Simulation summary

compound	symmetry	case	method	remark	result
MgHf2O5	Cmcm	-	PBEsol	doubtful: it includes the strain energy of another functional's geometry	formation energy -3.40 eV atom⁻¹
VFe	Pm-3m	(110) surface, 8.0 Å film	PBEsol	-	E<sub>surf</sub> 2.67 J/m^2
HgZnSSe	R3m	-	MACE-MPA-0 (machine-learned potential)	-	softest optical mode frequency at q = 0 (negative if unstable) 36.29 cm^-1
monoclinic C1 Ga2 S1	Cm	Cd<sub>Ga</sub> center (3-fold site), (10-10) biaxial strain ε<sub>∥</sub> = +3.6% (ordered-cell indexing), 1 of 16 sublattice sites	PBE+D4	doubtful	total spin magnetic moment of the cell 0.000 μB; maximum local spin moment 0.000 μB